* corundum (Al2O3), Na-for-Al substitution, net spin 2 μB at charge 0 and 1 μB at charge -1: DD-r²SCAN transition level above valence band (0/-1) 2.16 eV, transition level below conduction band (0/-1) 7.99 eV
* wurtzite ZnO (P63mc), Ag on Zn's site next to a vacancy of O, net spin 1 μB at charge +2 and 0 μB at charge +1: r²SCAN (remark: one charge would lose its carrier to a band; this method missed its lab check) transition level above valence band (+2/+1) -0.45 eV, transition level below conduction band (+2/+1) 1.70 eV
* ferroelectric orthorhombic HfO2, Mg-for-Hf substitution, net spin 1 μB at charge +1 and 0 μB at charge 0, in a metastable form at charge 0: HISS (remark: the same atoms are lower as another defect; this method missed its lab check) transition level above valence band (+1/0) 1.47 eV, transition level below conduction band (+1/0) 5.50 eV
* single Ni impurity atom in glassy SiO2 with 1 OH group to 6 Si, mean over cells' lowest sites: r²SCAN+rVV10 on r²SCAN geometries (remark: not checked against measurements; the glass is a bond-switching model) transition level above valence band (+2/+1) 1.91 eV, transition level above valence band (+1/0) 3.36 eV, transition level above valence band (0/-1) 4.96 eV
* wurtzite AlN (P63mc), Ga on Al's site next to a vacancy of N, net spin 0 μB at charge -1 and 1 μB at charge -2, in a metastable form at charge -1: r²SCAN (remark: this method missed its lab check) transition level above valence band (-1/-2) 4.50 eV, transition level below conduction band (-1/-2) 0.41 eV
* orthorhombic Bi2O9SrTa2 (No. 36), N-for-O substitution, on the 8b site with 1 Ta neighbours at a mean 1.89 Å: HSE (remark: an unsure finite-size correction; the host's gap is unsure; not checked against measurements) transition level above valence band (+5/-1) 2.00 eV, transition level below conduction band (+5/-1) 1.75 eV
* ferroelectric LiNbO3 (No. 161), vanadium-for-Nb substitution: DD-RSH-CAM (remark: less sure for a partly filled d or f shell; this method missed its lab check) transition level above valence band (0/-1) 3.22 eV, transition level below conduction band (0/-1) 2.98 eV, transition level above valence band (-1/-2) 3.59 eV, transition level below conduction band (-1/-2) 2.61 eV, transition level above valence band (-2/-3) 5.40 eV, transition level below conduction band (-2/-3) 0.79 eV
* 4H-CSi, H interstitial neighboring a Ga-for-Si substitution, in its lowest form at each charge: DD-r²SCAN (remark: the pair may not be bound; its two charges lie on unlike sites or axes; not checked against measurements) transition level above valence band (0/-2) 2.70 eV, pressure coefficient of the transition level's height above the valence band (0/-2) 0 meV/GPa, pressure coefficient of the transition level's depth below the conduction band (0/-2) 3 meV/GPa
* sinoite (N2OSi2), O on the N site neighboring N on the O site, in its lowest form at each charge: HSE (remark: its two charges lie on unlike sites or axes; not checked against measurements) transition level above valence band (+1/0) 1.10 eV, pressure coefficient of the transition level's height above the valence band (+1/0) 6 meV/GPa, pressure coefficient of the transition level's depth below the conduction band (+1/0) 52 meV/GPa
* rutile O2Sn (No. 136), missing Sn atom, net spin 1 μB at charge -1 and 2 μB at charge -2, in a metastable form at charge -1: r²SCAN (remark: may be a broken-symmetry spin state; one charge is never the lowest (negative U); this method missed its lab check) transition level above valence band (-1/-2) 0.86 eV, transition level below conduction band (-1/-2) 0.91 eV
* GaP, Re-for-Ga substitution, in its lowest form at each charge: HSE (remark: not checked against measurements) transition level above valence band (+1/0) 0.39 eV, pressure coefficient of the transition level's height above the valence band (+1/0) -15 meV/GPa, pressure coefficient of the transition level's depth below the conduction band (+1/0) -5 meV/GPa
* BN (F-43m), vanadium (V, which isn't a vacancy) on B's site, net spin 2 μB at charge 0 and 3 μB at charge -1: DD-r²SCAN transition level above valence band (0/-1) 5.88 eV, transition level below conduction band (0/-1) 0.80 eV
* GaN, missing N atom neighboring a Fe-for-Ga substitution, in its lowest form at each charge: r²SCAN (remark: not checked against measurements) transition level above valence band (0/-1) 1.73 eV, pressure coefficient of the transition level's height above the valence band (0/-1) -14 meV/GPa, pressure coefficient of the transition level's depth below the conduction band (0/-1) 50 meV/GPa
* InP, P on the In site, net spin 0 μB at charge +2 and 1 μB at charge +1: HSE transition level above valence band (+2/+1) 0.99 eV, transition level below conduction band (+2/+1) 0.36 eV
* AlInP2 (No. 115), Zn-for-In substitution: r²SCAN with HSE06 band edges (remark: may be too deep; only probably shallow; this method missed its lab check) transition level above valence band (0/-1) 0.10 eV, transition level below conduction band (0/-1) 2.17 eV
* O3PbZr (No. 55), N interstitial: HSE (remark: a lower state may be missing; the host's gap is unsure; the guest may have taken a host atom's site; this method missed its lab check) transition level above valence band (-1/-3) 2.49 eV, transition level below conduction band (-1/-3) 1.43 eV
* bromellite (BeO), Li-for-Be substitution, net spin 2 μB at charge +1 and 1 μB at charge 0: HSE transition level above valence band (+1/0) 0.10 eV, transition level below conduction band (+1/0) 9.46 eV
* cubic O3Y2, native O interstitial neighboring a Zr-for-Y substitution, in its lowest form at each charge: HSE (remark: not checked against measurements) transition level above valence band (-1/-2) 5.59 eV, pressure coefficient of the transition level's height above the valence band (-1/-2) 24 meV/GPa, pressure coefficient of the transition level's depth below the conduction band (-1/-2) 5 meV/GPa
* monoclinic O2Zr (No. 14), C interstitial: DD-RSH-CAM (remark: a lower state may be missing; this method missed its lab check) transition level above valence band (+2/-2) 4.35 eV, transition level below conduction band (+2/-2) 1.98 eV
* an adatom of C on free-standing monolayer 2H-MoS2: r²SCAN+rVV10 with spin–orbit coupling (remark: at one charge the adatom has sunk in, nearly as a split interstitial; the same atoms are lower as another defect; such values missed their lab check) transition level above valence band (+1/0) 0.54 eV, transition level below conduction band (+1/0) 1.19 eV, transition level relative to the vacuum level (+1/0) -5.58 eV
* Al7BN8 (No. 8), Ir-for-B substitution, an ordered alloy: DD-RSH-CAM (remark: spin-orbit coupling matters here, and is left out; less sure for a partly filled d or f shell) transition level above valence band (+2/+1) 1.64 eV, transition level below conduction band (+2/+1) 4.26 eV, transition level above valence band (+1/0) 2.21 eV, transition level below conduction band (+1/0) 3.68 eV, transition level above valence band (0/-1) 3.32 eV, transition level below conduction band (0/-1) 2.57 eV
* zinc-blende CdTe (F-43m), Ge on Cd's site, net spin 1 μB at charge +1 and 0 μB at charge 0: HSE transition level above valence band (+1/0) 0.73 eV, transition level below conduction band (+1/0) 0.79 eV; vs experiment: CdTe (F-43m): defect level below the conduction band = 0.95 eV (for Ge, deep donor, Cd site)
* Pb on Te's site in free-standing monolayer 2H-MoTe2: HSE (remark: such values missed their lab check) transition level above valence band (0/-1) 1.05 eV, transition level below conduction band (0/-1) 0.52 eV, transition level relative to the vacuum level (0/-1) -4.16 eV
* AsGa, Ir-for-Ga substitution, net spin 2 μB at charge 0 and 3 μB at charge -1: HISS (remark: the spin is unsure; this method missed its lab check) transition level above valence band (0/-1) 0.88 eV, transition level below conduction band (0/-1) 0.84 eV
* YAG (Al5O12Y3), Pd interstitial: r²SCAN with HSE06 band edges (remark: a lower state may be missing; less sure for a partly filled d or f shell; an unsure finite-size correction; the host's gap may be too narrow) transition level above valence band (+3/+2) 1.02 eV, transition level below conduction band (+3/+2) 5.23 eV
* ZrSiO4 (I41/amd), Ru on Si's site: DD-RSH-CAM (remark: less sure for a partly filled d or f shell; the carriers may be the host's own; a charge may not be stable) transition level above valence band (+3/+2) 0.86 eV, transition level below conduction band (+3/+2) 7.14 eV, transition level above valence band (-3/-4) 7.66 eV, transition level below conduction band (-3/-4) 0.34 eV
* cubic SZn, Ag-for-Zn substitution, net spin 2 μB at charge +1 and 1 μB at charge 0: r²SCAN (remark: one charge would lose its carrier to a band; depends on the cell's size; this method missed its lab check) transition level above valence band (+1/0) -0.01 eV, transition level below conduction band (+1/0) 2.72 eV
* 2H-MoSe2 (No. 194), Li-for-Mo substitution: r²SCAN+rVV10 with HSE06 band edges (remark: a charge may not be stable) transition level above valence band (+1/0) 0.09 eV, transition level below conduction band (+1/0) 1.30 eV, transition level above valence band (0/-1) 0.27 eV, transition level below conduction band (0/-1) 1.13 eV
* interstitial W atom in a-SiOₓ (x = 1.5), mean over cells' lowest sites: r²SCAN (remark: not checked against measurements; the glass is a bond-switching model; charge or spin leaves the guest in some cells; inside a band) transition level above valence band (+3/+2) -1.13 eV
* cubic O3Sc2, Si-for-O substitution: r²SCAN with HSE06 band edges (remark: the host's gap may be too narrow) transition level above valence band (+3/0) 3.66 eV, transition level below conduction band (+3/0) 2.03 eV
* alpha-quartz O2Si, missing Si atom neighboring a P-for-Si substitution, net spin 1 μB at charge -2 and 0 μB at charge -3, in a metastable form at charge -2: HSE (remark: one charge is never the lowest (negative U); an unsure charge correction) transition level above valence band (-2/-3) 4.67 eV, transition level below conduction band (-2/-3) 3.15 eV
* β-Ga2O3 (C2/m), Ca on Ga's site next to F on O's site, in its lowest form at each charge: DD-r²SCAN (remark: not checked against measurements) transition level above valence band (+1/0) 1.21 eV, pressure coefficient of the transition level's height above the valence band (+1/0) -7 meV/GPa, pressure coefficient of the transition level's depth below the conduction band (+1/0) 52 meV/GPa